## bare Si(111), with adatoms and rest atoms (2×2), removal of one surface atom as Si(g), lateral cell area of 1.53 nm²
RPBE//r2SCAN+rVV10 results
remark: not checked against measurements; an upper bound
lowest removal energy found among the sites, with any ligands supplied by the surface: 4.85 eV

## Cu(111) slab, initially bare, with F surface coverage of 1.5 atoms per square nanometre, removal of one surface atom as CuF(g), lateral cell area of 0.66 nm²
rev-vdW-DF2//r2SCAN+rVV10 results
remark: not checked against measurements; an upper bound
lowest removal energy found among the sites, with any ligands supplied by the surface: 3.92 eV